Computed values

Within DFT-PBEsol, the band of the O-H stretch of OH bonded to Hf (the highest in wavenumber of 3 such; one mode per cell) at the reacting site after the step O-Hf(NEtMe)(OH)2* + H2O → O-Hf(OH)3* + HNEtMe (earlier: Hf(NEtMe)4 binds at O-H and loses NEtMe as HNEtMe, then H2O replaces the grafted group's NEtMe with OH, releasing HNEtMe (twice)) on alpha-cristobalite SiO2 (101) surface carrying 4.9 × 10¹⁴ single silanols/cm² (1.6 nm² cell) (remark: not checked against measurements; the product may have lower forms; rough, from few k-points) is found to have an IIR per cell (in-plane, x + y) of 77 km/mol.